Crystal & System & Theory & Remark & r(O-Zn) [Å] & r(O-Ga) [Å] & d(O–Al_ads) [Å] \\
\hline
amorphous InGaZnO$_4$ with a surface OH density of 6.9 nm⁻² & surface O atom (bonded to Zn and Ga, and to Al of the adsorbate; 0.6 Å below the adsorbate-free surface's top heavy atom) beside the adsorbed product of the step O-AlMe(OiPr)* + H2O → O-Al(OH)(OiPr)* + CH4 (earlier: AlMe2(OiPr) monomer binds at O-H and loses Me as CH4), coverage 0.86 per nm² & r²SCAN+rVV10 & one small patch, and a learned potential made the glass; the surface is metastable, as it has a lower form; the product may have lower forms & 1.88 & 1.97 & 1.75 \\